First-principles data

| compound | system | method | remark | result |
|---|---|---|---|---|
| amorphous HfO2 with 6.7 OH per nm² | reaction CHO2* + H2O → HCOOH + OH* at a full inhibitor layer of HCOOH (bound by HCOOH + OH* → CHO2* + H2O; 6.7 per nm²), 1.19 nm² cell | rev-vdW-DF2//r²SCAN+rVV10 | r2SCAN+rVV10 missed its lab check on layers' densities and losses; one patch of a glass that a learned potential made | reaction energy to the adsorbed products, relative to the separated reactants -0.24 eV; ΔE_rxn (separated reactants → separated products) 0.41 eV; desorption energy of the gaseous by-product 0.64 eV |
| TiN(111) covered by a complete O layer continuing the N sublattice, with H on one third of the O atoms | reaction O-H* + MoO2(acac)2 → O-MoO2(acac)* + Hacac (MoO2(acac)2 = bis(acetylacetonato)dioxomolybdenum), 1.62 nm² cell, gas at 10 Pa | transition-state theory on optB88-vdW//r²SCAN+rVV10 | not checked against measurements; a structure isn't fully relaxed; other bonds change too | Arrhenius activation energy for desorption of the gaseous product at 250 °C 1.12 eV; log10[k_des(product) (s⁻¹)] at 250 °C 8.9 |
| amorphous MoO3 with 4.1 × 10¹⁴ OH/cm² (model of Mo native oxide) | bis(ethylcyclopentadienyl)ruthenium adsorbed on a full inhibitor layer of aniline (bound by aniline + OH* → C6H6N* + H2O; 2.7 per nm²), less one molecule per cell,, 1.46 nm² cell | HSE06-D3(BJ)//r²SCAN+rVV10 | not checked against measurements; one patch of a glass that a learned potential made | energy of molecular adsorption, with negative values meaning bound -1.09 eV |
| clean Pt(111) surface | reaction [C4H9S]* + MoCl5 → Cl* + [C4H9S]MoCl4 at a full inhibitor layer of butanethiol (bound by BuSH → C4H9S* + ½ H2; 5.4 per nm²), less one molecule per cell,, 1.67 nm² cell | r²SCAN+rVV10 | not checked against measurements; a lower path may exist; from a constrained structure, not a true saddle; the products lie above the transition state; the top may be a constrained point on the way into the layer | ΔE‡ relative to the separated reactants -1.24 eV |